r2SCAN meta-GGA predicts that the (101̄) facet of rhodium indium arsenide Rh₄InAs₃ (space group #6) has an E_surf of 1.30 J/m^2. r²SCAN+rVV10 predicts that the chalcopyrite ZnGeP₂(001) surface has an E_surf of 1.15 J/m^2. r2SCAN meta-GGA predicts that the (11-2) surface of K2AgF4 (space group P21/c) has an E_surf of 0.31 J/m^2. r2SCAN meta-GGA predicts that the (011̄) facet of Mn-Fe-Ga compound MnFe₄Ga (space group #2) has an E_surf of 1.91 J/m^2.